DFT results

At the vdW-DF level, orthorhombic Sn4Cd5PbSe2Te8 in Amm2 (remark: doubtful: it includes the strain energy of another functional's geometry) shows an energy of mixing ΔE_mix (reference states: Sn2Pb3SeTe4 and Sn2Cd3SeTe4, both in space group I4/mmm) of 6.251 meV atom⁻¹.